Computed values

compound & space group & system & theory & remark & result \\
\hline
manganese & R-3m & at 15 GPa & HSE06 & - & DOS within ~0.2 eV of E_F 0.802 states/eV per atom; mean carrier speed at the Fermi energy 4.089 10⁵ m/s \\
ZrPdNiGa & F-43m & on the lattice of ZrPdNiSn & HSE06 & doubtful: the cells may be in different spin or electronic states, so their differences needn't come from the stated change & DOS within ~0.2 eV of E_F 0.536 states/eV per atom \\
WPtCd & P4/nmm & +3% biaxial strain in the (001) plane & WC & - & DOS within ~0.2 eV of E_F 0.562 states/eV per atom \\
Cu2As & P4/nmm & - & r²SCAN+rVV10 & - & DOS within ~0.2 eV of E_F 0.316 states/eV per atom \\